Simulation summary

An ultrathin sheet of HfSeO (biaxial in-plane strain ε = +2%) was studied in rVV10, where its energy relative to the unstrained cell equals 12.88 meV/atom and its mean in-plane stress, positive in tension equals 2.707 N/m.
Pd2KO3 (No. 166) (-0.5% equibiaxial strain in (0001)) was studied in DFT-PBE, where its energy relative to the unstrained cell equals 0.475 meV/atom and its mean in-plane stress, positive in tension equals -0.789 GPa.
NbHfN2 (No. 123) (uniaxial strain ∥ [100]: +1%) was studied in PET-OMat-S (machine-learned potential), where its energy relative to the unstrained cell equals 0.904 meV/atom and its uniaxial stress, positive in tension equals 2.463 GPa.
famatinite Cu3SbS4 (No. 121) (+0.75% equibiaxial strain in (001)) was studied in MACE-MPA-0 (machine-learned potential), where its energy relative to the unstrained cell equals 0.398 meV/atom and its mean in-plane stress, positive in tension equals 0.428 GPa.
GaInAsSb (No. 25) (+2.4% equibiaxial strain in (001)) was studied in PBE+D3, where its energy relative to the unstrained cell equals 6.883 meV/atom and its mean in-plane stress, positive in tension equals 1.602 GPa.
Within SevenNet-l3i5 (machine-learned potential), CdAl4 (R-3m) (+2% uniaxial strain along [11-20]) is found to have an energy relative to the unstrained cell of 0.847 meV/atom and a uniaxial stress, positive in tension of 0.683 GPa.
Sn3Ge5 (No. 156) (uniaxial strain ∥ [1-100]: -1%) was studied in DFT-PBE, where its energy relative to the unstrained cell equals 0.719 meV/atom and its uniaxial stress, positive in tension equals -0.804 GPa.
Within PET-MAD-S 1.6 (machine-learned potential), GeSi2O6 (C222) (+1.6% biaxial strain in the (001) plane) is found to have an energy relative to the unstrained cell of 2.846 meV/atom and a mean in-plane stress, positive in tension of 1.971 GPa.
Within rigid-ion Morse (force field), cubic perovskite barium stannate (+1% [001] uniaxial strain, lateral dimensions fixed) is found to have an energy relative to the unstrained cell of 1.129 meV/atom and a uniaxial stress, positive in tension of 2.533 GPa.
Within PET-OMAD-S (machine-learned potential), NbMg14Na (No. 187) (-1.5% equibiaxial strain in (11-20)) is found to have an energy relative to the unstrained cell of 2.550 meV/atom and a mean in-plane stress, positive in tension of -1.220 GPa.
NaAg2PS4 (I-42m) (-3.6% uniaxial strain along [001], other dimensions held) was studied in MACE-MPA-0 (machine-learned potential), where its energy relative to the unstrained cell equals 3.873 meV/atom and its uniaxial stress, positive in tension equals -1.518 GPa.
Mn2YBaO5 (No. 123) (uniaxial strain ∥ [001]: +1.2%) was studied in PET-OMat-S (machine-learned potential) (remark: not the ground state), where its energy relative to the unstrained cell equals 0.900 meV/atom and its uniaxial stress, positive in tension equals 1.655 GPa.